DFT results

r2SCAN+U+rVV10 gives FeCO3 [C2/c] an enthalpy of formation of -1.60 eV per atom. Experimentally, FeCO3 (R-3c) has a formation enthalpy of -740.6 kJ/mol (298 K). DFT-r2SCAN gives trigonal Hg9Te5 [P3m1, no. 156] an enthalpy of formation of -0.09 eV per atom. DFT-PBE predicts that orthorhombic TlCrCl3 [Cmcm, no. 63] has a calculated VBM–CBM gap of 0.78 eV. DFT-r2SCAN gives orthorhombic MgV2O5 [Cmcm, no. 63] a calculated VBM–CBM gap of 1.66 eV.